First-principles data

tetragonal AgY₂Sc in P4/mmm, No. 123, on the lattice of MgY2Sc / r2SCAN / mean NN distance 3.282 Å / mean distance between the silver site and the 12 closest atoms 3.371 Å
hexagonal ordered GaTe₀.₅Se₀.₅ in P6̄m2, No. 187 / r2SCAN+D3(BJ) (remark: without LO-TO splitting) / highest optical phonon frequency at Γ 299 cm-1